formula & method & shortest bond from adsorbate Co to surface Al [Å] & shortest bond from adsorbate Co to surface Co [Å] & shortest bond from adsorbate Cl to surface Co [Å] & Co-Cl bond length within the adsorbate [Å] \\
\hline
CoCl$_2$ adsorbate on the Al/Co-terminated CoAl(110) facet & rev-vdW-DF2 & 2.31 & 2.58 & 2.30 & 2.15 \\